Simulation summary

compound, symmetry, method, remark, formation energy per atom [eV atom⁻¹], experiment
C8H6I4, P-1, LDA, doubtful: it includes the strain energy of another functional's geometry, -0.04, -
tetragonal AlNi2Pd, P4/mmm, PBEsol, -, -0.48, -
tetragonal In2Ni12TaV, I4/mmm, PET-OMat-S (machine-learned potential), -, -0.21, -
orthorhombic CaCu2GeTe4, Ama2, GAM, doubtful: it includes the strain energy of another functional's geometry, -0.07, -
tetragonal Ge2MoZr2, P4/mbm, PET-OMAD-S (machine-learned potential), -, -0.76, -
tetragonal ordered HgS0.25Se0.5Te0.25, P-4m2, MACE-MPA-0+D3(BJ) (machine-learned potential), -, -0.16, -
Fe6Si, R-3m, MACE-MPA-0 (machine-learned potential), -, -0.15, -
trigonal AlBNP, P3m1, r2SCAN+rVV10, -, -0.39, -
orthorhombic GePb3S4, Pmn21, HSE06, -, -0.45, -
monoclinic NiSi3Zr, P2/m, PBEsol, -, -0.71, -
AlB2-type B2Ta, -, RPA@r2SCAN, -, -0.67, "formation enthalpy = -52 kcal/mol (AlB2 type, 298 K)"
hexagonal AuIn3La3Pt2, P-62m, r²SCAN, -, -1.03, -
orthorhombic ordered HfSi0.5Ge0.5, Pmmm, r²SCAN, -, -0.46, -
orthorhombic AlAs2Ga2P, Imm2, r²SCAN, -, -0.54, -
cubic Al4CoMn4Ni7, P-43m, SevenNet-0 (machine-learned potential), -, -0.43, -
W2Co2Ni3, Cmmm, r²SCAN, -, 0.13, -